{"compound": "S4Sr2Th", "space_group": "Cmmm, No. 65", "method": "DD-RSH-CAM+SOC", "calculated E_g^dir [eV]": 4.450}
{"compound": "CsCu2BiCl6", "space_group": "R-3", "system": "at 0.5 GPa", "method": "SCAN", "calculated E_g^dir [eV]": 2.204}
{"compound": "Hf2N3Na", "space_group": "P-3m1, No. 164", "method": "WC", "calculated E_g^dir [eV]": 2.573}
{"compound": "Bi2CaO6Sn", "space_group": "R3, No. 146", "system": "pressure: 6 GPa", "method": "revM11", "calculated E_g^dir [eV]": 9.321}
{"compound": "Ca6Se3O2", "space_group": "C2/m", "method": "HSE06", "calculated E_g^dir [eV]": 1.065}
{"compound": "As2BeIn2P2Sn", "space_group": "C2, No. 5", "method": "HSE06", "calculated E_g^dir [eV]": 1.284}
{"compound": "ScGa2AlN4", "space_group": "Cmmm", "system": "+3% biaxial strain in the (010) plane", "method": "mBEEF", "calculated E_g^dir [eV]": 0.698}
{"compound": "YScN2", "space_group": "Cmmm", "method": "HSEsol+SOC", "calculated E_g^dir [eV]": 1.061}
{"compound": "CaO3", "space_group": "Aea2", "method": "PBE0", "calculated E_g^dir [eV]": 5.384}
{"compound": "GaNbO4", "space_group": "F-43m, No. 216", "method": "HSE06", "calculated E_g^dir [eV]": 6.591}
{"compound": "C3Lu2N6", "space_group": "R-3c, No. 167", "system": "uniaxial strain ∥ [1-100]: +1.6%", "method": "RS-DDH", "calculated E_g^dir [eV]": 6.412}
{"compound": "AlIn2N3", "space_group": "P-3m1, No. 164", "system": "under biaxial strain of -2.4% in the (0001) plane, other dimensions fixed", "method": "SCAN", "calculated E_g^dir [eV]": 1.848}